First-principles data

[HSEsol] LaRh2ZnIn2 [Cccm] (remark: doubtful: the cell and its end members may not have kept one structure): energy of mixing from LaRh2Zn3 and LaRh2In3 in the P6/mmm structure = 5.981 meV/atom
[SG4] La2Rh4ZnIn5 [Cmmm] (remark: doubtful: it includes the strain energy of another functional's geometry): energy of mixing from LaRh2Zn3 and LaRh2In3 in the P6/mmm structure = 5.201 meV/atom